Formula; Symmetry; System; Functional; Remark; Result; measured
orthorhombic Mg7HgO8; Pmmm; -; DFT (r2SCAN); without LO-TO splitting; highest-frequency Γ mode without LO–TO splitting 639 cm-1; -
rhombohedral KNbSe3; R-3; -; r²SCAN+D3(BJ); -; E_form -1.0 eV atom⁻¹; -
Al5PBi2Sb2; R3m; +0.8% biaxial strain in the (0001) plane; DFT (PBEsol); -; average volume per atom 29 Å3/atom; -
cubic Sr3GaO; Pm-3m; -; DFT (LDA); -; "density of electronic states g(E) within roughly 0.2 eV on either side of the Fermi level 1.019 states/eV per atom; arithmetic mean of the Voigt and Reuss shear moduli 23.75 GPa; E_Hill 61.23 GPa; second-order elastic constant C11 69.10 GPa; second-order elastic constant C12 38.07 GPa; second-order elastic constant C44 31.60 GPa"; -
tetragonal Hf3Se2; I4/mmm; -; HSE12s; -; computed band gap 0.0 eV; -
tetragonal Na2CdSiSe4; I-42m; -; PBEsol+D4; -; elastic Debye temperature θ_D 208.1 K; -
YCrF6; R-3; -; TM; -; largest on-site spin moment 2.784 Bohr magnetons; -
tetragonal NiPdIn4; P4/mmm; -; SevenNet-0 (machine-learned potential); -; "arithmetic mean of the Voigt and Reuss shear moduli 14.50 GPa; E_Hill 40.82 GPa; second-order elastic constant C11 92.74 GPa; second-order elastic constant C12 61.47 GPa; second-order elastic constant C13 65.43 GPa; second-order elastic constant C33 97.26 GPa"; -
rhombohedral KRbCdSnCl6; R3; -; r²SCAN+rVV10; -; E_form -1.7 eV atom⁻¹; -
rhombohedral Ba3PtAu2Sb3; R32; -; r²SCAN+rVV10; doubtful: it includes the strain energy of another functional's geometry; E_form -1.1 eV atom⁻¹; -
rhombohedral Zr2Co3Al; R-3m; -; PET-OMat-S (machine-learned potential); without LO-TO splitting; highest-frequency Γ mode without LO–TO splitting 433 cm-1; -
tetragonal WCu4; I4/mmm; -; SG4; -; average volume per atom 12 Å3/atom; -
Zn2SeTe; P3m1; -; r²SCAN+D4; -; hole effective mass (harmonic mean over directions) 0.278 mₑ; -
orthorhombic TiMo3; Immm; -; DFT (r2SCAN); -; density of electronic states g(E) within roughly 0.4 eV on either side of the Fermi level 0.663 states/eV per atom; -
orthorhombic PbYAgS2Se; Cmcm; lattice fixed to that of BaYAgS2Se; DFT (PBEsol); -; computed band gap 1.1 eV; -
tetragonal Co4Ga3Ge; P4/mmm; ε_[110] = +0.5%, uniaxial; PBEsol+DMFT; -; "largest local d moment surviving at long times in the paramagnet 0.306 Bohr magnetons; highest instantaneous on-site magnetic moment of the d electrons 1.383 Bohr magnetons; effective mass enhancement 1.572"; -
monoclinic ThSe2Cl2; C2/m; -; MACE-MPA-0+D3(BJ) (machine-learned potential); -; bulk modulus B_0 23 GPa; -
rhombohedral AlB4P3As2; R3m; pressure: 6 GPa; SG4; -; lowest ω_opt(Γ) (< 0 if imaginary) 72.35 cm-1; -
trigonal Ti2V3S4Se6; P3m1; lattice fixed to that of Ti2Sn3S4Se6; rVV10; -; lowest ω_opt(Γ) (< 0 if imaginary) -114.6 cm-1; -
orthorhombic IrSbS; Pca21; -; hybrid DFT (HSE06); -; computed band gap 1.8 eV; -
trigonal Ga4PAsSb2; P3m1; -; PET-OMat-S (machine-learned potential); -; E_form -0.2 eV atom⁻¹; -
tetragonal TiRhPtAl; I-4m2; -; PET-OMat-S (machine-learned potential); -; E_form -1.0 eV atom⁻¹; -
triclinic Ag2TlBiI4Br2; P1; -; DFT (PBEsol); -; elastic Debye temperature θ_D 84.86 K; -
orthorhombic Zr2AuAg; Pmm2; -; hybrid DFT (HSE06); -; "density of electronic states g(E) within roughly 0.2 eV on either side of the Fermi level 0.703 states/eV per atom; average Fermi velocity 4.527 10⁵ m/s"; -
YN; P63/mmc; +4.5% shear strain between [1-100] and [11-20]; DFT (PBEsol); -; lowest ω_opt(Γ) (< 0 if imaginary) 125.2 cm-1; -
rhombohedral Pb5SSe2Te2; R3m; -; DFT (PBEsol); without LO-TO splitting; highest-frequency Γ mode without LO–TO splitting 193 cm-1; -
monoclinic YWN3; P21/m; -; WC; -; computed lowest direct band-gap energy E_dir 1.302 eV; -
KAgF6; R-3m; at 3 GPa; DFT (LDA); -; static dielectric constant 5; -
rhombohedral BeHgMg2Se4; R3m; -; MACE-MPA-0 (machine-learned potential); -; "second-order elastic constant C44 13.12 GPa; Poisson's ratio (Voigt–Reuss–Hill average) 0.349; aggregate compressional wave velocity V_P 3.935 km s⁻¹; polycrystalline transverse sound velocity 1.893 km s⁻¹; elastic Debye temperature θ_D 215.4 K"; -
rhombohedral NbMo4; R-3m; -; PET-OMat-S (machine-learned potential); -; "arithmetic mean of the Voigt and Reuss shear moduli 96.70 GPa; E_Hill 255.0 GPa; second-order elastic constant C11 356.4 GPa; second-order elastic constant C12 163.9 GPa; second-order elastic constant C13 181.9 GPa; second-order elastic constant C33 338.7 GPa"; -
Ga2S3; Imm2; +1% biaxial strain in the (001) plane; PBEsol+D3; -; computed band gap 1.3 eV; unstrained Ga2S3 (Cc): band gap = 3.2 eV
In4P3Sb; I-42m; -; DFT (PBEsol); -; bulk modulus B_0 60 GPa; -